Simulation summary

| Formula | Method | Remark | Longest I-Si bond length within the adsorbate [Å] | Si-H bond length within the adsorbate [Å] |
|---|---|---|---|---|
| SiHI3 adsorbed on Si-terminated tetragonal WSi2(112) | rev-vdW-DF2 | a pose with a barely broken bond is lower; some starts fell apart, so it may be short-lived | 2.47 | 1.49 |
| surface-bound SiHI3 on (10-11)-oriented hexagonal MoSi2 with silicon termination | rev-vdW-DF2 | - | 2.47 | 1.48 |